compound; symmetry; case; functional; maximum over directions of the lattice thermal conductivity (LTC) at 300 K using r²SCAN with a dispersion correction [W m⁻¹ K⁻¹]; lattice thermal conductivity anisotropy κ_max/κ_min at 300 K (dispersion-corrected r2SCAN); isotropic average of the lattice thermal conductivity tensor at 300 K without isotopic disorder (phonon Boltzmann equation, r2SCAN meta-GGA) [W m⁻¹ K⁻¹]; mean fractional phonon linewidth ⟨Γ/ω⟩ at T = 300 K from vdW-corrected r²SCAN [%]; four-phonon (4ph) share of scattering among the phonons responsible for heat transport at 300 K from the Peierls–Boltzmann equation in r2SCAN [%]; Λ at κ_cum/κ_L = 0.5 (r2SCAN phonon BTE, 300 K) [nm]
YInTe3; P3m1; temperature: 300; r2SCAN+rVV10; 4.5; 4.3; 3.40; 1.3; 12; 34.1